We ran HSE06 on a (311)-oriented film of NiSi₂ (~15 Å thick, outermost Si replaced by Ge) and found that its calculated electronic band gap is 0.00 eV. Measurements on CsH (Fm-3m) find a band gap of 4.4 eV (at zero pressure). When a (101̄0)-oriented hexagonal CsH surface (space group P6₃/mmc) (11.2 Å thick) is calculated with PBEsol, the calculated electronic band gap is 1.56 eV. We ran optB86b-vdW on a (100)-oriented tetragonal Al₂BP₂As surface (space group I4̄m2) (5.5 Å thick) and found that its calculated electronic band gap is 0.00 eV. When monoclinic Pb₂GeTe₂Se (space group C2/c) is calculated with LDA, the calculated electronic band gap is 0.37 eV. When the (100) surface of Y5AuSe4 (space group I4/m) (4.5 Å film) is calculated with HSE06, the calculated electronic band gap is 0.00 eV. When a (112̄0)-oriented trigonal NaGeBiTe₃ surface (space group P3m1) (8.6 Å thick) is calculated with HSE06, the calculated electronic band gap is 1.44 eV. We ran EV93 on InGaSe3 (space group C2/m) and found that its calculated electronic band gap is 1.16 eV. When the (001) surface of CoTi2S4 (space group C2/m) (5.1 Å film) is calculated with HSE06, the calculated electronic band gap is 0.00 eV. When bulk GeO2 (rutile, P42/mnm) is measured, the band gap is 4.68 eV. When the (001) surface of GeO2 (space group C2/m) (19.6 Å film) is calculated with HSE06, the calculated electronic band gap is 4.47 eV. When orthorhombic Mo₃B₄ (space group Immm) is calculated with LDA, the calculated electronic band gap is 0.00 eV. We ran HSE06 on a (100)-oriented tetragonal PbSnSe₂ surface (space group P4/nmm) (8.7 Å thick) and found that its calculated electronic band gap is 1.15 eV. When a (001)-oriented orthorhombic LaRuIn₄ surface (space group Pmma) (22.2 Å thick) is calculated with N12, the calculated electronic band gap is 0.00 eV. We ran SOGGA on MnS6F2 (space group C2/m) (remark: not the ground state) and found that its calculated electronic band gap is 1.01 eV. When a (101̄0)-oriented hexagonal Sc₆RuP₂ surface (space group P6̄2m) (18.5 Å thick) is calculated with HSE06, the calculated electronic band gap is 0.00 eV. When the (100) surface of RhPt2B (space group Pmmn) (6.9 Å film) is calculated with SG4, the calculated electronic band gap is 0.00 eV. When the (100) surface of MgY2Ga2 (space group P4/mbm) (3.7 Å film) is calculated with HSE06, the calculated electronic band gap is 0.00 eV. We ran PBEsol on a (001)-oriented tetragonal Mo₂IrNiGe₂ surface (space group P4̄m2) (12.6 Å thick) and found that its calculated electronic band gap is 0.00 eV. When monoclinic Mn₂Co₂Ni₅ (space group C2/m) is calculated with PBEsol+DMFT, the calculated electronic band gap is 0.00 eV. We ran HSE06 on the (010) surface of CdSnZnO3 (space group P21/m) (6.6 Å film) and found that its calculated electronic band gap is 1.87 eV. In the lab, ScCo (Pm-3m) shows a band gap of 0 eV (CsCl type, a metal, no gap). We ran LDA on B2 ScCo and found that its calculated electronic band gap is 0.00 eV. When hexagonal CeAgPb (space group P6₃mc) is calculated with HSE06, the calculated electronic band gap is 0.00 eV. When monoclinic Ti₂IrGe₂ (space group C2/m) is calculated with HSE06, the calculated electronic band gap is 0.00 eV. When rhombohedral WRuNiSi₃ (space group R3m) is calculated with HSE06, the calculated electronic band gap is 0.43 eV. When a (101)-oriented tetragonal Nb₅Ir₄Pd surface (space group P4/mmm) (8.4 Å thick) is calculated with HSE06, the calculated electronic band gap is 0.00 eV.